Within PET-OMAD-S (machine-learned potential), C3Si5 (space group P-4m2) is found to have a heat of formation of 0.00 eV/atom.